the gas-phase conversion of Hf(N(CH$_{3}$)$_{2}$)4 to Hf(N(CH$_{3}$)$_{2}$)3(SiH$_{3}$) by Si$_{2}$H$_{6}$ with elimination of SiH$_{3}$N(CH$_{3}$)$_{2}$ was studied in ωB97X-D3(BJ), where its first reactant's reacting Hf–N bond length equals 2.05 Å, its Mayer bond index for the Hf-N bond that reacts in the first reactant equals 1.04, its first reactant's Hirshfeld charge on hafnium equals 0.70 e, its second-reactant Si-Si bond length for the bond that reacts equals 2.33 Å, its MBO(Si–Si) for the reacting bond in the second reactant equals 0.95 and its Hirshfeld partial charge on Si at the reaction site of the second reactant equals 0.2 e.